Calculated properties

According to r²SCAN+rVV10, Cd2Sn2Sb3P (space group #5) has a bulk modulus B0 of 49 GPa.
According to r²SCAN+U, Mn23FeO32 (space group #2) has a bulk modulus B0 of 145 GPa.
At the DFT-r2SCAN level, Hf3Cu4Si2 (space group P-62m) shows a bulk modulus B0 of 160 GPa.
According to DFT-r2SCAN, Ca2Cu7Al3 (space group #10) has a bulk modulus B0 of 96 GPa.